Q: What does hybrid DFT (HSE06) give for Ba₂Ca₂(PO₄)₂(SeO₃) in #14?
A: The calculated smallest direct band-gap energy Eg,dir is 6.30 eV.